| Crystal | Case | Theory | Remark | Result |
|---|---|---|---|---|
| intermediate in the aqueous cleavage of the Si-O bond of Si(OH)-O at a corner of the cage Si4O6, whose other corners bear H (a cluster model of SiO2) by F⁻ | 3 further explicit waters, etchant at 1 mol/L, associative path; at this point: adduct | ωB97M-V/SMD//B3LYP-D4 | - | bond order (Wiberg) of the Si–O linkage to the departing fragment 0.61; IAO partial charge of the central Si 1.90 e; IAO charge on the leaving O -1.01 e; Si–F Wiberg index for the newly created bond 0.51 |
| a Ga dangling bond (backed by three N) near the interface of Si3N4 on the polar faces of GaN | 0.6 Å into the GaN from interface 1, the Ga face, (0001), of GaN against Si3N4, total charge 0, reaction: Ga-H + H′2 → Ga-H′ + HH′ | DFT-HSE06 | one path at one site in one model; the H2 is bound to the site; not checked against measurements | forward activation energy 0.71 eV; reverse barrier 0.05 eV; reaction energy ΔEr (EFS − EIS) 0.66 eV |
| gaseous NbF2Cl2 | name: dichlorodifluoroniobium | ωB97M-V//ωB97X-D3(BJ) | a ground state's spin is unsure | anion relaxation energy (E_relaxed − E_neutral geometry) -0.65 eV |
| fragmentation of an adsorbed star-shaped C4 cluster into adsorbed CCC and a carbon adatom on iridium (211) | star-C4: three bare carbon atoms around a fourth | rev-vdW-DF2 | this method missed its lab check; the surface itself rearranges | ETS − EIS, with the adsorbed reactant as initial state 0.77 eV |
| reaction Ti(N(CH3)2)2(NH2)(Cp)* → Ti(N(CH3)2)2Cp(NH)* + H* on N/Ti-terminated TiN(100) | - | r²SCAN+rVV10//rev-vdW-DF2 | the same calculation in rev-vdW-DF2 missed its lab check | ETS − EIS, with the adsorbed reactant as initial state 1.18 eV |
| gas-phase reaction PH2 → PH + H | - | a collision-limit estimate on r²SCAN-D4//PBE0-D3(BJ) | not checked against measurements | log10 of an upper bound on the high-pressure rate constant in s⁻¹ at 200 °C -19.6; log10 of an upper bound on the high-pressure rate constant in s⁻¹ at 300 °C -13.4; log10 of an upper bound on the high-pressure rate constant in s⁻¹ at 400 °C -9.1 |
| one Au atom on a free-standing 1H-MoTe2 sheet with an isolated Mo vacancy | - | r²SCAN+rVV10 | not checked against measurements; a trap on the path costs more to leave; leaving the opening costs more | permeation barrier across the sheet, referenced to the landing site 0.55 eV |
| substitutional Br at the Si site 3.0 Å below the Co/Si-terminated CoSi(100) surface | - | r²SCAN+rVV10 on rescaled rev-vdW-DF2 geometries | the same calculation in rev-vdW-DF2 missed its lab check on pure metals; the slab may have a lower magnetic state | solute segregation energy (zero at the corresponding site 4.4 Å deep, negative where this site is more stable) -0.43 eV |
| a-InGaZnO4 model prepared by cooling at 270 K/ps | Ga atom (bonded to 4 O at 1.84 to 1.89 Å) (the higher in coupling of 2 such), quenched structure 1, no defects | LAK on r²SCAN geometries | such values missed their lab check; a learned potential made the glass | ⁷¹Ga QCC (C_Q) 13.7 MHz |
| perovskite SrZrO3 with 6 Ba for Sr in 8 formula units | one quasi-random cell, stress-free | DFT-PBEsol | not checked against measurements | energy measured from the phase-separated perovskites 0.25 SrZrO3 + 0.75 BaZrO3 39.2 meV per formula unit |
| gaseous GaHFCl | name: chlorofluorohydridogallium | ωB97M-V//ωB97X-D3(BJ) | - | Ga 4p character of the added electron's orbital in the geometry-optimised anion 40 %; Ga 4s character of the added electron's orbital in the geometry-optimised anion 27 %; H 1s character of the added electron's orbital in the geometry-optimised anion 11 %; Cl 3p character of the added electron's orbital in the geometry-optimised anion 10 %; F 2p character of the added electron's orbital in the geometry-optimised anion 5 %; portion of the geometry-optimised anion's extra-electron orbital falling outside the shells occupied in the free atoms 7 % |
| hydrogenated amorphous SiCN with 39 atomic percent hydrogen (simulated as Si36N22C28H54) | reaction Si-CH3 + H2O → Si-OH + CH4 of one molecule with one Si-CH3 bond, scission of one 1.86 Å bond chosen for its low-lying transition state, with 3 N and 1 C around the attacked silicon and 3 H and 1 Si around the leaving carbon, whose other bonds lie 109°, 112° and 113° from it | PBE0-D3(BJ) on r²SCAN+rVV10 geometries | the same calculation in r2SCAN+rVV10 missed its lab check on reaction energies; the glass is a bond-switching model | ΔE_rxn (vs. free molecule + empty glass, by-product removed to the gas phase, negative = favourable) -1.07 eV |
| silicon (100) surface in the 2×1 reconstruction with one chlorine atom at each end of every dimer | etch step (*Si)2(*SiCl)SiCl + H2O(g) → (*Si)2(*SiCl)Si(OH) + HCl(g) (H2O replacing Cl), cell area 1.18 nm² | r²SCAN+rVV10 | - | Si-O distance at the transition state (a bond that the reaction forms) 1.81 Å; Cl-H distance at the transition state (a bond that the reaction forms) 1.92 Å; oxygen–hydrogen separation in the transition state for the bond that breaks 1.01 Å; silicon–chlorine separation in the transition state for the bond that breaks 2.73 Å |
| Mo(110) with half a monolayer of O adsorbed at three-fold hollows in a (2×1) pattern | Ga atom (bonded to 3 C, and to O of the surface) of intact adsorbed GaEt3, surface coverage 0.89 nm⁻² | r²SCAN ΔSCF on r²SCAN+rVV10 geometries | its lab check passed, but had no case like this; its calibration, in a metal, may not carry over; at best metastable, as a reacted form is lower | gallium 2p3/2 electron binding energy below the Fermi level after calibration against a single experimental peak 1115.83 eV |
| clean GaAs(110) surface after uptake of 8.9 Cl atoms/nm² | 1.35 nm² supercell | rev-vdW-DF2//r²SCAN+rVV10 | a rebuilt layer, which a real surface needn't reach; r2SCAN+rVV10 missed its lab check on level shifts | ΔE_vac vs. the unmodified surface (referenced to the potential deep in the slab) 0.95 eV |
| (20-21) twin–matrix interface in TaN (structure type WC) | - | PBEsol with spin–orbit coupling + Landauer transport | the same calculation in r2SCAN missed its lab check on pure metals' clean boundaries; a lower structure may exist; sensitive to the cell, as the crystal has few channels; may not be converged | RA 121 fΩ m²; 1 − T̄ (T̄ = mean electron transmission probability) 67.3 %; Landauer conductance per unit cross-sectional area 0.005578 ×10¹⁵ S/m² |